crystal	case	method	remark	result
amorphous Ga2O3	O atom (bonded to 3 Ga; 3.13 Å from the defect) at an O vacancy with one H 2.5 Å away (charge -1; as H on metal; the missing O was bonded to 3 Ga; the metals nearest to the vacant site are Ga at 1.1 Å, Ga at 1.6 Å, Ga at 2.5 Å, Ga at 3.1 Å and Ga at 3.4 Å)	LAK on r2SCAN geometries	such values missed their lab check; a learned potential made the glass; metals trap two of the electrons	nuclear quadrupole coupling constant C_Q of ¹⁷O 5.86 MHz
amorphous In-Ga-Zn oxide (In:Ga:Zn = 3:2:1)	O atom (bonded to 1 In and 2 Ga; 3.25 Å from the defect) at an O vacancy (charge 0; the missing O was bonded to 1 In and 2 Ga; nearest metals Ga at 1.5 Å, In at 1.9 Å, Ga at 2.2 Å, Ga at 3.4 Å and Ga at 3.5 Å)	HSE06 on r2SCAN geometries	such values missed their lab check; a learned potential made the glass	nuclear quadrupole coupling constant C_Q of ¹⁷O 5.24 MHz
low-density a-InGaZnO₄ (ρ = 5.53 g/cm³)	O atom (of a hydroxyl; neighbours Ga at 1.95 Å (which has 4 O), Zn at 1.98 Å (4 O); H at 1.002 Å; 1.0 Å from the defect) at interstitial H (charge +1; as a hydroxyl; nearest metals Ga at 2.3 Å, Zn at 2.3 Å, Zn at 2.7 Å, Ga at 2.8 Å and In at 3.0 Å)	HSE06 on r2SCAN geometries	such values missed their lab check; a learned potential made the glass	nuclear quadrupole coupling constant C_Q of ¹⁷O 6.63 MHz; η (EFG) 0.20
amorphous In-Zn oxide (In:Zn = 1:5)	O atom (bonded to 1 In and 3 Zn; 2.91 Å from the defect) at interstitial H (charge +1; as a hydroxyl; nearest metals Zn at 2.4 Å, Zn at 2.5 Å, Zn at 2.5 Å, Zn at 2.6 Å and In at 2.7 Å)	LAK on r2SCAN geometries	such values missed their lab check; a learned potential made the glass	nuclear quadrupole coupling constant C_Q of ¹⁷O -1.76 MHz
amorphous oxide with a metal composition of In:Ga:Zn = 3:1:2	O atom (bonded to 1 In and 2 Ga; 3.21 Å from the defect) at interstitial H (charge +1; as a hydroxyl; nearest metals Zn at 2.3 Å, Zn at 2.5 Å, Zn at 2.8 Å, Ga at 3.1 Å and Zn at 3.1 Å)	LAK on r2SCAN geometries	such values missed their lab check; a learned potential made the glass	nuclear quadrupole coupling constant C_Q of ¹⁷O 5.36 MHz
amorphous In-Ga-Zn oxide (In:Ga:Zn = 1:1:4)	O atom (bonded to 1 Ga and 3 Zn; 2.83 Å from the defect) at an O vacancy holding one H (charge -1; as H on metal; the missing O was bonded to 1 Ga and 2 Zn; nearest metals Ga at 1.6 Å, Zn at 1.7 Å, Zn at 2.3 Å, Zn at 3.1 Å and Zn at 3.2 Å)	DFT-r2SCAN	such values missed their lab check; a learned potential made the glass; metals trap two of the electrons, and in HSE06 such forms are almost never as stable as charge +1	nuclear quadrupole coupling constant C_Q of ¹⁷O 2.52 MHz; η (EFG) 0.38
amorphous oxide with a metal composition of In:Ga:Zn = 2:1:3	O atom (bonded to 1 In and 2 Ga; 2.65 Å from the defect) at an O vacancy holding two H (charge +2; as one H on metal and a hydroxyl; the missing O was bonded to 1 Ga and 3 Zn; nearest metals Zn at 1.9 Å, Zn at 2.0 Å, Zn at 2.3 Å, Ga at 3.1 Å and Zn at 3.4 Å)	DFT-r2SCAN	such values missed their lab check; a learned potential made the glass	nuclear quadrupole coupling constant C_Q of ¹⁷O 5.21 MHz; η (EFG) 0.50
amorphous In-Ga oxide (In:Ga = 1:5)	O atom (bonded to 3 Ga at 1.80 to 1.91 Å), defect-free, quenched sample 5	DFT-r2SCAN	such values missed their lab check; a learned potential made the glass	nuclear quadrupole coupling constant C_Q of ¹⁷O 4.55 MHz; η (EFG) 0.70
amorphous Ga-Zn-O with Ga:Zn = 1:1	O atom (bonded to 2 Ga and 1 Zn; 3.03 Å from the defect) at interstitial H (charge -1; as H on metal; nearest metals Zn at 1.6 Å, Zn at 1.6 Å, Ga at 2.7 Å, Ga at 3.0 Å and Ga at 3.4 Å)	DFT-r2SCAN	such values missed their lab check; a learned potential made the glass; usually not the lowest form at this charge; includes a lasting rearrangement of the glass	nuclear quadrupole coupling constant C_Q of ¹⁷O 5.14 MHz; η (EFG) 0.69
amorphous oxide with a metal composition of In:Ga:Zn = 5:1:3	O atom (bonded to 1 In, 1 Ga and 2 Zn; to 1 Ga and 2 Zn without the defect; 2.74 Å from the defect) at an O vacancy holding one H (charge -1; as H on metal; the missing O was bonded to 2 In and 2 Zn; nearest metals In at 1.6 Å, In at 2.0 Å, Zn at 2.1 Å, Zn at 3.2 Å and Zn at 3.5 Å)	DFT-r2SCAN	such values missed their lab check; a learned potential made the glass; metals trap two of the electrons, and in HSE06 such forms are almost never as stable as charge +1	nuclear quadrupole coupling constant C_Q of ¹⁷O 3.56 MHz; η (EFG) 0.69
amorphous oxide with a metal composition of In:Ga:Zn = 4:1:1	O atom (bonded to 2 In and 1 Ga; to 3 In and 1 Ga without the defect; 3.28 Å from the defect) at interstitial H (charge -1; as H on metal; nearest metals In at 1.8 Å, In at 2.1 Å, Zn at 3.0 Å, In at 3.1 Å and In at 3.4 Å)	HSE06 on r2SCAN geometries	such values missed their lab check; a learned potential made the glass; usually not the lowest form at this charge	nuclear quadrupole coupling constant C_Q of ¹⁷O 4.03 MHz
amorphous Ga-Zn-O with Ga:Zn = 1:5	O atom (bonded to 4 Zn; 2.97 Å from the defect) (the higher in coupling of 2 such) at an O vacancy with one H 2.3 Å away (charge -1; as H on metal; the missing O was bonded to 1 Ga and 3 Zn; the metals nearest to the vacant site are Zn at 1.3 Å, Ga at 1.5 Å, Zn at 2.0 Å, Zn at 2.4 Å and Zn at 3.5 Å)	DFT-r2SCAN	such values missed their lab check; a learned potential made the glass; metals trap two of the electrons, and in HSE06 such forms are almost never as stable as charge +1	nuclear quadrupole coupling constant C_Q of ¹⁷O 3.54 MHz; η (EFG) 0.43
amorphous In-Ga-O with In:Ga = 1:1	O atom (bonded to 2 In and 2 Ga at 1.93 to 2.20 Å), quenched, defect-free, sample ID 6	DFT-r2SCAN	such values missed their lab check; a learned potential made the glass	nuclear quadrupole coupling constant C_Q of ¹⁷O -2.32 MHz; η (EFG) 0.25
amorphous In-Zn-O with In:Zn = 2:1	O atom (bonded to 3 In and 2 Zn at 2.00 to 2.54 Å), quenched, defect-free, sample ID 5	DFT-r2SCAN	such values missed their lab check; a learned potential made the glass	nuclear quadrupole coupling constant C_Q of ¹⁷O 2.69 MHz; η (EFG) 0.70
amorphous In-Ga-Zn oxide (In:Ga:Zn = 10:1:1)	O atom (bonded to 4 In; 3.01 Å from the defect) at interstitial H (charge -1; as a hydroxyl; nearest metals In at 2.5 Å, In at 2.7 Å, In at 2.8 Å, Ga at 2.8 Å and Ga at 2.9 Å)	DFT-r2SCAN	such values missed their lab check; a learned potential made the glass; it may ionize in a larger cell; metals trap two of the electrons, and in HSE06 such forms are almost never as stable as charge +1	nuclear quadrupole coupling constant C_Q of ¹⁷O -3.07 MHz; η (EFG) 0.50
amorphous oxide with a metal composition of In:Ga:Zn = 3:1:1	O atom (bonded to 3 In; 2.18 Å from the defect) at interstitial H (charge +1; as a hydroxyl; nearest metals Ga at 2.4 Å, In at 2.6 Å, Ga at 2.6 Å, In at 2.9 Å and In at 2.9 Å)	HSE06 on r2SCAN geometries	such values missed their lab check; a learned potential made the glass	nuclear quadrupole coupling constant C_Q of ¹⁷O 3.88 MHz
amorphous In-Ga-O with In:Ga = 3:1	O atom (bonded to 3 In; to 4 In without the defect; 2.72 Å from the defect) at interstitial H (charge -1; as a hydroxyl; nearest metals Ga at 2.4 Å, In at 2.4 Å, In at 2.5 Å, In at 2.7 Å and In at 3.5 Å)	HSE06 on r2SCAN geometries	such values missed their lab check; a learned potential made the glass; metals trap two of the electrons, and in HSE06 such forms are almost never as stable as charge +1; includes a lasting rearrangement of the glass	nuclear quadrupole coupling constant C_Q of ¹⁷O 6.05 MHz
amorphous In-Zn-O with In:Zn = 1:1	O atom (bonded to 2 In and 2 Zn; 3.03 Å from the defect) at an O vacancy with one H 3.6 Å away (charge -1; as H on metal; the missing O was bonded to 1 In and 3 Zn; the metals nearest to the vacant site are In at 2.0 Å, Zn at 2.1 Å, In at 2.4 Å, In at 2.6 Å and Zn at 3.1 Å)	HSE06 on r2SCAN geometries	such values missed their lab check; a learned potential made the glass; it may ionize in a larger cell; metals trap two of the electrons, and in HSE06 such forms are almost never as stable as charge +1	nuclear quadrupole coupling constant C_Q of ¹⁷O -2.67 MHz
amorphous oxide with a metal composition of In:Ga:Zn = 1:2:1	O atom (bonded to 1 In, 1 Ga and 1 Zn; 3.97 Å from the defect) at an O vacancy holding one H (charge +1; as H on metal; the missing O was bonded to 2 In and 1 Ga; nearest metals Ga at 1.9 Å, In at 2.3 Å, In at 2.3 Å, Zn at 3.0 Å and In at 3.7 Å)	DFT-r2SCAN	such values missed their lab check; a learned potential made the glass	nuclear quadrupole coupling constant C_Q of ¹⁷O 4.37 MHz; η (EFG) 0.35
amorphous oxide with a metal composition of In:Ga:Zn = 2:3:1	O atom (bonded to 1 In, 2 Ga and 1 Zn; 2.73 Å from the defect) at an O vacancy holding two H (charge +2; as one H on metal and a hydroxyl; the missing O was bonded to 1 In and 2 Ga; nearest metals Ga at 1.9 Å, In at 1.9 Å, Ga at 3.1 Å, Ga at 3.2 Å and Ga at 3.6 Å)	DFT-r2SCAN	such values missed their lab check; a learned potential made the glass; includes a lasting rearrangement of the glass	nuclear quadrupole coupling constant C_Q of ¹⁷O 2.58 MHz; η (EFG) 0.83
amorphous oxide with a metal composition of In:Ga:Zn = 5:1:6	O atom (bonded to 2 In and 2 Zn; 2.80 Å from the defect) at an O vacancy with one H 2.7 Å away (charge -1; as H on metal; the missing O was bonded to 1 In and 3 Zn; the metals nearest to the vacant site are Zn at 1.6 Å, Zn at 1.8 Å, In at 2.0 Å, Zn at 2.2 Å and Zn at 3.1 Å)	HSE06 on r2SCAN geometries	such values missed their lab check; a learned potential made the glass; it may ionize in a larger cell; metals trap two of the electrons, and in HSE06 such forms are almost never as stable as charge +1	nuclear quadrupole coupling constant C_Q of ¹⁷O -3.30 MHz
amorphous Ga-Zn-O with Ga:Zn = 5:1	O atom (bonded to 2 Ga and 1 Zn; 2.35 Å from the defect) at interstitial H (charge -1; as H on metal; nearest metals Ga at 1.6 Å, Ga at 2.6 Å, Ga at 2.7 Å, Ga at 2.8 Å and Zn at 2.9 Å)	HSE06 on r2SCAN geometries	such values missed their lab check; a learned potential made the glass; usually not the lowest form at this charge	nuclear quadrupole coupling constant C_Q of ¹⁷O 5.22 MHz
amorphous oxide with a metal composition of In:Ga:Zn = 1:3:2	O atom (bonded to 2 Ga and 1 Zn at 1.84 to 1.98 Å), quenched, defect-free, sample ID 6	HSE06 on r2SCAN geometries	such values missed their lab check; a learned potential made the glass	nuclear quadrupole coupling constant C_Q of ¹⁷O 4.71 MHz
amorphous In-Ga-O with In:Ga = 2:1	O atom (bonded to 3 In and 1 Ga; to 2 In and 1 Ga without the defect; 2.53 Å from the defect) at interstitial H (charge -1; as H on metal; nearest metals Ga at 1.7 Å, In at 1.9 Å, In at 2.9 Å, In at 3.2 Å and Ga at 3.6 Å)	LAK on r2SCAN geometries	such values missed their lab check; a learned potential made the glass; usually not the lowest form at this charge	nuclear quadrupole coupling constant C_Q of ¹⁷O 3.16 MHz
amorphous Ga-Zn-O with Ga:Zn = 1:2	O atom (bonded to 4 Zn; 2.98 Å from the defect) at an O vacancy holding one H (charge -1; as H on metal; the missing O was bonded to 1 Ga and 2 Zn; nearest metals Zn at 1.4 Å, Ga at 1.6 Å, Zn at 2.3 Å, Zn at 3.2 Å and Zn at 3.3 Å)	LAK on r2SCAN geometries	such values missed their lab check; a learned potential made the glass; metals trap two of the electrons, and in HSE06 such forms are almost never as stable as charge +1	nuclear quadrupole coupling constant C_Q of ¹⁷O 1.53 MHz
amorphous In-Ga oxide (In:Ga = 1:2)	O atom (bonded to 3 In and 1 Ga; 3.98 Å from the defect) at interstitial H (charge -1; as H on metal; nearest metals Ga at 1.8 Å, In at 2.0 Å, In at 2.7 Å, Ga at 3.2 Å and In at 3.4 Å)	LAK on r2SCAN geometries	such values missed their lab check; a learned potential made the glass; usually not the lowest form at this charge	nuclear quadrupole coupling constant C_Q of ¹⁷O 2.84 MHz
amorphous oxide with a metal composition of In:Ga:Zn = 1:3:6	O atom (bonded to 1 Ga and 2 Zn; 3.04 Å from the defect) at interstitial H (charge -1; as a hydroxyl; nearest metals Ga at 2.5 Å, Zn at 2.5 Å, In at 3.0 Å, In at 3.0 Å and Ga at 3.0 Å)	LAK on r2SCAN geometries	such values missed their lab check; a learned potential made the glass; it may ionize in a larger cell; metals trap two of the electrons, and in HSE06 such forms are almost never as stable as charge +1	nuclear quadrupole coupling constant C_Q of ¹⁷O 3.58 MHz
amorphous In-Zn oxide (In:Zn = 1:3)	O atom (bonded to 1 In and 3 Zn; 3.58 Å from the defect) at an O vacancy with one H 3.4 Å away (charge -1; as H on metal; the missing O was bonded to 3 In and 1 Zn; the metals nearest to the vacant site are In at 1.7 Å, Zn at 2.0 Å, Zn at 2.2 Å, Zn at 2.7 Å and Zn at 3.0 Å)	DFT-r2SCAN	such values missed their lab check; a learned potential made the glass; it may ionize in a larger cell; metals trap two of the electrons, and in HSE06 such forms are almost never as stable as charge +1; the sign means little, as η is near 1	nuclear quadrupole coupling constant C_Q of ¹⁷O 4.13 MHz; η (EFG) 0.97
amorphous oxide with a metal composition of In:Ga:Zn = 1:4:1	O atom (bonded to 1 In, 2 Ga and 1 Zn; 3.08 Å from the defect) at interstitial H (charge +1; as a hydroxyl; nearest metals Ga at 2.2 Å, Zn at 2.4 Å, Ga at 2.7 Å, In at 2.8 Å and In at 2.9 Å)	DFT-r2SCAN	such values missed their lab check; a learned potential made the glass	nuclear quadrupole coupling constant C_Q of ¹⁷O -1.54 MHz; η (EFG) 0.67
amorphous In-Zn-O with In:Zn = 1:2	O atom (bonded to 2 In and 2 Zn; 3.14 Å from the defect) at interstitial H (charge -1; as H on metal; nearest metals In at 1.9 Å, In at 2.0 Å, Zn at 2.8 Å, In at 2.9 Å and Zn at 3.1 Å)	DFT-r2SCAN	such values missed their lab check; a learned potential made the glass; usually not the lowest form at this charge	nuclear quadrupole coupling constant C_Q of ¹⁷O 3.62 MHz; η (EFG) 0.27